First-principles data

amorphous InGaZnO4, Ga atom (bonded to 4 O; 3.19 Å from the defect) at an O vacancy holding one H (charge -1; as H on metal; the missing O was bonded to 3 In and 1 Zn; nearest metals Zn at 1.6 Å, In at 1.9 Å, In at 2.4 Å, In at 2.4 Å and Ga at 3.5 Å) by r2SCAN (remark: such values missed their lab check; a learned potential made the glass; metals trap two of the electrons, and in HSE06 such forms are almost never as stable as charge +1) → quadrupole coupling C_Q of ⁷¹Ga -13.5 MHz, field-gradient asymmetry η 0.73